Compound; Case; Method; Remark; ⁷¹Ga quadrupolar coupling constant C_Q [MHz]
amorphous InGaZnO4 (cooled at 270 K/ps); "Ga atom (bonded to 4 O; 3.23 Å from the defect) at interstitial H (charge -1; as H on metal; nearest metals Zn at 1.6 Å, In at 1.9 Å, Zn at 2.9 Å, In at 3.1 Å and Ga at 3.2 Å)"; HSE06 on r2SCAN geometries; "such values missed their lab check; a learned potential made the glass; usually not the lowest form at this charge"; 18.9